| Formula | Symmetry | Theory | Result |
|---|---|---|---|
| bismuth tantalum oxide (BiTa7O19) | P6322 | r²SCAN shifted to the HSE06 gap | n(0) 2.24; clamped-ion dielectric permittivity ε(∞) 5.00; RI at 589 nm 2.31; birefringence Δn at long wavelengths 0.040; birefringence (λ = 589 nm) 0.047; V-number 24 |
| barium iron chromium oxide (BaFeCr2O8) | C2/m | r²SCAN+U shifted to the HSE06 gap | n(0) 2.37; clamped-ion dielectric permittivity ε(∞) 5.59; RI at 589 nm 1.96; birefringence Δn at long wavelengths 0.491; birefringence (λ = 589 nm) 0.723; energy at which direct absorption first reaches 1 per micrometre 1.18 eV |
| lead tin sulfide (Pb2SnS4) | Cmmm | r²SCAN shifted to the HSE06 gap + spin-orbit coupling | n(0) 3.07; clamped-ion dielectric permittivity ε(∞) 9.43; RI at 589 nm 3.55; birefringence Δn at long wavelengths 0.145; birefringence (λ = 589 nm) 0.316; energy at which direct absorption first reaches 1 per micrometre 1.29 eV |
| C8H10Br2Cl4N6O2Pd | P-1 | r²SCAN+rVV10 shifted to the HSE06 gap | n(0) 1.81; clamped-ion dielectric permittivity ε(∞) 3.27; RI at 589 nm 1.86; birefringence Δn at long wavelengths 0.337; birefringence (λ = 589 nm) 0.372; V-number 21 |